Computed values

HSE06-D3(BJ)//r2SCAN+rVV10 predicts that the etch step (*Ge)GeHCl2 → *GeCl + GeHCl(g) (GeHCl leaving) on (111)-oriented germanium in which every top surface atom carries one H atom (1.25 nm² cell) (remark: r2SCAN+rVV10 missed its lab check on barriers; a lower path may exist; the saddle may be that of another motion) has a reaction barrier height of 1.44 eV, an Ea,rev (from an intermediate) of 0.42 eV and a maximum energy increase from any state to any later state along the reaction path, counting desorption of 1.88 eV.
HSE06 ΔSCF on r2SCAN+rVV10 geometries gives a surface O atom (bonded to 4 La; 0.9 Å below the adsorbate-free surface's top heavy atom) beside reacted HCl (split into Cl (on La) and H (on O)) on clean hexagonal La2O3(0001) (coverage 0.83 per nm²) (remark: its lab check passed, but had no case like this; the substrate's O line converged slowly; other products may be lower; a little less sure, as it converged slowly) an O 1s chemical shift referenced to the substrate's own O 1s line of -0.11 eV.
RPBE//r2SCAN+rVV10 predicts that the reaction Co(CO)3(NO) → Co(CO)2(NO)* + CO (neutral ligand's displacement) on hydroxylated monoclinic HfO2(-111) with 2.3×10¹⁴ cm⁻² terminal and 2.3×10¹⁴ cm⁻² bridging OH groups (1.31 nm² cell) (remark: not checked against measurements; a more strongly bound state lies off this path) has an energy of adsorption before reaction, with negative values for bound states of 0.50 eV.
HSE06-D3(BJ)//r2SCAN+rVV10 gives the etch step (*O)2Si(OH)2 + H2O(g) → (*O)Si(OH)3 + *OH (H2O breaking the Si-O back bond, with a neighbouring group of the surface as the proton's relay; once the site has reacted with 1 H2O) on SiO2 (amorphous, free surface OH: 1.4 nm⁻²) (at the Si that starts bonded to O at 1.61, O at 1.63, O at 1.63 and O at 1.64 Å, whose 1.63 Å bond breaks, 1.45 nm² cell) (remark: one patch of a glass that a learned potential made; one site of one small amorphous model; other bonds change too; the surface is metastable, as it has a lower form) a calculated post-reaction thin-slab bandgap (products adsorbed, surface states included) of 6.67 eV.
HSE06 on r2SCAN geometries gives amorphous BN (sp²-bonded) containing one interstitial Rh atom (charge +1, Fermi level at mid-gap, mean over cells' lowest sites) (remark: not checked against measurements; the glass is a bond-switching model; the guest binds to a flaw of the glass in some cells; the glass settled further in some cells) a solution energy (atomic Rh reference) of -3.39 eV.
r2SCAN+rVV10 predicts that the etch step *NH2 + *NH → *N + NH3(g) (NH3 forming from NH2 and a neighbouring NH; once the site has reacted with 3 HCl) on bare cubic TaN(100), distorted (1.54 nm² cell) (remark: not checked against measurements; a higher saddle may lie on the way; its electronic state is in doubt; other bonds change too; the ideal slab's distortion is peculiar to this cell; the initial surface may have a lower form; the reference surface relaxed to a lower form; the saddle covers only a later part of the step; the saddle covers only part of the step) has a reverse barrier from the adsorbed products of 1.38 eV.
hybrid DFT (HSE06) predicts that oxygen vacancy (V_O) close to the interface between amorphous Y2O3 and amorphous SiO2 (1.3 Å into the amorphous SiO2 from interface 1, at a site bonded to 2 Si + 1 Y, Fermi level at the VBM of amorphous Y2O3, against O2 molecules) (remark: one site in one model; includes a wider rearrangement of the stack; not converged with the cell's size; not checked against measurements) has an E^f (q = +2) of 1.02 eV and an E^f (q = +1) of 3.84 eV.
ωB97X-D3(BJ) predicts that the transition state of the gas-phase abstraction Mo(PhMe)2 + OH → Mo(cyclo[C(CH2)CHCHCHCHCH])(PhMe) + H2O (doublet path) has a magnitude of ν_imag of 621 cm^-1, a Hirshfeld charge of the first reactant fragment of 0.39 e and a fragment spin population of reactant 1 of 1.00.
HSE06 (relaxed in HSE06) gives chlorine incorporated in place of oxygen in an amorphous oxide of In, Ga and Zn in the atomic ratio 3:2:1 (at an O site originally bonded to Zn at 2.01 Å, In at 2.04 Å, In at 2.10 Å) (remark: a learned potential made the glass; not checked against measurements; one site in one model) a Fermi level, counted upwards from the conduction band minimum, at which the ion takes two electrons and parts into a neutral O vacancy and a distant ion (charge +1) of 0.46 eV.
optB86b-vdW on r2SCAN geometries gives vacancy-mediated migration of Mg in ditantalum nitride (P-31m) (on Ta's site, paired with a vacancy of Ta, rich limits set by the pure elements or spontaneous vacancies, ignoring other compounds) (remark: the same calculation in r2SCAN missed its lab check; diffusion in real samples may be far faster) an activation energy for diffusion including vacancy formation in the tantalum-rich limit of 6.35 eV and an activation energy for diffusion including vacancy formation in the nitrogen-rich limit of 4.80 eV.
r2SCAN+rVV10 predicts that the etch step (*N)2(*NH)SiF + HCl(g) → (*N)(*NH)SiClF + *NH (HCl breaking the Si-N back bond (to *N)) on β-Si3N4(0001) surface with 6.0 F atoms and 6.0 NH groups per nm² (1.50 nm² cell) (remark: the saddle covers only a later part of the step; charges from the smooth valence density) has an AIM atomic charge of the reacting Si at the TS geometry of 3.06 e, an AIM atomic charge of the reacting N at the TS geometry of -1.97 e, an AIM atomic charge of the reacting Cl at the TS geometry of -0.75 e and an AIM atomic charge of the reacting H at the TS geometry of 0.46 e.
DD-r2SCAN predicts that a Rh_{In} center in indium phosphide (in its lowest form at each charge) (remark: the spin is unsure) has a V_rel (q = 0) of -16.0 Å^3, a (dE_f/dε_∥)_min over orientations, (001) biaxial strain, tension positive, q = 0 of -3 meV/%, a biaxial strain coefficient of the defect formation energy ((001) plane, tensile positive), highest value over all orientations, charge state 0 of 99 meV/%, a minimum ∂E_form/∂ε over orientations, uniaxial tension along [110] with lateral relaxation, charge state 0 of -2 meV/% and a dE_f/dε for uniaxial stress ∥ [110] (ε > 0 in tension, q = 0, max. over orientations) of 49 meV/%.